Calculated properties

1. monoclinic Co1 Ni1 Si4 Ti2 (Pm, no. 6): PBEsol density of states within about 0.2 eV of the Fermi level 0.415 states/eV per atom
2. orthorhombic Au2 Ga1 Sn2 (Cmc2₁, no. 36), -2.4% uniaxial strain parallel to [010]: r2SCAN density of states within about 0.2 eV of the Fermi level 0.247 states/eV per atom, energy relative to the unstrained cell 2.963 meV/atom, uniaxial stress, positive in tension -1.627 GPa
3. orthorhombic Co5 Ge3 (Cmmm, no. 65), +2.4% biaxial strain parallel to (010), zero out-of-plane strain: r2SCAN density of states within about 0.2 eV of the Fermi level 0.654 states/eV per atom, spin polarisation near the Fermi level -10.65 %, largest spin moment on one atom 1.325 μB
4. tetragonal Se1 Ta2 (P4/nmm, no. 129), (001) in-plane biaxial strain of -2%: LDA density of states within about 0.2 eV of the Fermi level 0.726 states/eV per atom